Computed values

r2SCAN meta-GGA predicts that MoPd6Ga (P4/mmm) has a free-carrier plasma frequency of 2.78 eV, an RMS Fermi velocity of 3.16 ×10⁵ m/s, a figure of merit ρ0λ of 22.6 ×10⁻¹⁶ Ω m², a plasma frequency along the direction where it is lowest of 1.80 eV, a largest principal plasma frequency of 3.16 eV and a resistivity × MFP along the best axis of 17.7 ×10⁻¹⁶ Ω m².
r2SCAN meta-GGA gives Y2ZnIn3 (P63/mmc) an Im ε_inter at ħω = 3 eV of 15 and an Im ε_inter at ħω = 5 eV of 6.3.
r2SCAN+rVV10 predicts that K2TiI2Cl4 (I4/mmm) has a mean energy of the filled chlorine 3p states measured from the valence band edge of -2.38 eV.
r2SCAN+U gives MgV2O2F6 (C2) a mean V spin magnetic moment including the spin polarization it induces of 1 μB.